Simulation summary

Calculations on TbPd₂Si₂(001) (I4/mmm) (terminated by Tb over Si and, on the other side, terminated by Si over 2 Pd) with r²SCAN yield an avg. surface energy γs of 1.79 J m⁻² and a tensile surface stress averaged over both faces and all in-plane directions of 0.2 N/m.
With r²SCAN, we obtain for V₂S₃(301) (P1̄) (terminated by V₂S₃ over V₂S₃) a γ_surf of 0.75 J m⁻².
With r²SCAN, we obtain for high-temperature La₂WO₆(010) (terminated by O over 2 O) a γ_surf of 0.66 J m⁻².
Calculations on BaGe(001) (Cmcm) (terminated by half a layer of BaGe over BaGe) with r²SCAN yield a Ba surface-atom displacement along the outward normal, referenced to the slab center of -0.03 Å and a Ge surface-atom displacement along the outward normal, referenced to the slab center of -0.33 Å.